P4/nmm PrSF(001) on I4/mmm CaO2(001)
functional: r²SCAN+rVV10
interface separation energy: 0.593 J m-2
closest atomic contact across the interface: 2.47 angstrom
interface dipole (ID): 1.57 eV